DFT results

| Compound | Space group | Case | Method | Remark | Result |
|---|---|---|---|---|---|
| Sb | Pm-3m | at 2 GPa | DFT-PBEsol | doubtful | DOS near E_F (about ±0.2 eV) 0.473 states/eV per atom |
| HgBa2CoO4 | P4/mmm, tetragonal | - | SevenNet-l3i5 (machine-learned potential) | doubtful: it relaxed to a cell whose proportions differ from the given one's by over 8%; without LO-TO splitting | highest-frequency Γ mode without LO–TO splitting 579 1/cm |